Calculated properties

crystal & symmetry & system & method & average isomer shift relative to CaSnO3 or SnO2 [mm/s] \\
\hline
Sn2WO5 & P21/c & 119Sn Mössbauer spectrum & r²SCAN+rVV10 & 3.16 \\
Sr3Ir4Sn13 intermetallic & No. 223 & 119Sn Mössbauer spectroscopy & r2SCAN & 2.16 \\